Calculated properties

| Compound | Case | Method | Remark | dTS(Cl-Si), breaking bond [Å] | Modulus of the imaginary harmonic frequency of the transition structure on a rigid slab [cm^-1] | net adsorbate charge at the transition state from Bader analysis [e] | ZPE difference between transition state and initial state [eV] |
|---|---|---|---|---|---|---|---|
| SiH2Cl2* → SiH2Cl* + Cl* on I-precovered, Si-terminated NbSi2(10-12) (5.2 I/nm²) | surface cell area 1.53 nm² | rev-vdW-DF2 | the surface itself rearranges | 2.53 | 97 | -0.47 | -0.03 |
| dissociation of adsorbed SiBr3Cl into SiBr3* and Cl* on Si-terminated t-MoSi2(112) (tetragonal) | - | rev-vdW-DF2 | - | 2.35 | 165 | -0.54 | -0.05 |
| SiCl2I(a) → SiClI(a) + Cl(a) on the Si-terminated (111) face of CoSi2 | - | rev-vdW-DF2 | - | 2.83 | 82 | -0.48 | -0.02 |
| SiBrCl(a) → SiBr(a) + Cl(a) on the Si-terminated (110) face of Mo3Si | - | rev-vdW-DF2 | - | 2.92 | 149 | -0.56 | -0.02 |